Compound	Space group	Case	Functional	Remark	Result
SnSi<sub>3</sub>	Pm, no. 6	neutral silicon vacancy (V<sub>Si</sub>) (site 9 of 9), supercell size: 24 atoms	HSE06	-	density of states within about 0.4 eV of the Fermi level 0.135 states/eV per atom
Mo2P3As	Cm	(010) surface, 4.7 Å film	LDA	doubtful: it includes the strain energy of another functional's geometry	surface energy 2.5 J/m2
EuFe<sub>2</sub>Si<sub>2</sub>	I4/mmm, no. 139	lanthanum-on-europium substitution (La<sub>Eu</sub>), 1 of 5 replaced	PBEsol	-	substitution energy -0.3 eV
Au8CuIn2	Immm	neutral Cu interstitial, 33-atom cell, from the pure elements	PET-OMAD-S (machine-learned potential)	-	defect formation energy 0.1 eV
Ta<sub>4</sub>CS<sub>5</sub>	C2/m, no. 12	(100) face, film thickness 14.6 Å	MS1	doubtful	work function 4.1 eV
Hf3ZrS2Se6	-	neutral Hf vacancy (site 1 of 3) in a sheet, 36-atom cell, from the pure elements	MACE-MPA-0+D3(BJ) (machine-learned potential)	doubtful: the cell, or its vacuum, may be too small for this result	defect formation energy 6.7 eV
Ti3Co2	P4/mmm	Ni substituting for Co (13-fold site), 1 in 16	r2SCAN	doubtful	substitution energy 0.2 eV
CaIrO3-type NaCoF<sub>3</sub>	-	(110) face, film thickness 11.4 Å	r²SCAN+rVV10	-	net moment 0.6 μB/atom
MoZr<sub>2</sub>N<sub>3</sub>	P2<sub>1</sub>/m, no. 11	-	MACE-MPA-0 (machine-learned potential)	-	energy of formation -1.2 eV/atom
Sr<sub>3</sub>Al<sub>2</sub>Sn<sub>2</sub>	Immm, no. 71	(100) face, film thickness 8.9 Å	rev-vdW-DF2	-	work function 3.4 eV
Rh7Co2	P-31m	-	SevenNet-l3i5 (machine-learned potential)	not the ground state; without LO-TO splitting	top optical phonon 235 cm-1
Cu<sub>2</sub>InSn	Pmmn, no. 59	-	r2SCAN	-	density of states within about 0.2 eV of the Fermi level 0.326 states/eV per atom
MgTiRh4Zn2	P4/mmm	Cd substituting for Zn (site 1 of 2), 1 in 8	vdW-DF2	doubtful: it includes the strain energy of another functional's geometry	substitution energy 1.1 eV
YZrCo<sub>2</sub>	P4/mmm, no. 123	hafnium-on-zirconium substitution (Hf<sub>Zr</sub>), 1 of 8 replaced	HSE06	-	density of states within about 0.4 eV of the Fermi level 0.444 states/eV per atom; spin polarisation near the Fermi level 22.42 %; net spin moment of the cell 11.46 μB; largest spin moment on one atom 1.611 μB
TaNbO<sub>5</sub>	C2, no. 5	nitrogen-on-oxygen substitution (N<sub>O</sub>) (site 2 of 6), with 10% nitrogen	r2SCAN	doubtful	largest spin moment on one atom 0.553 μB
Al<sub>7</sub>PAs<sub>6</sub>	Cm, no. 8	antimony-on-phosphorus substitution (Sb<sub>P</sub>), 1 of 5 replaced	r²SCAN+D4	-	substitution energy 1.2 eV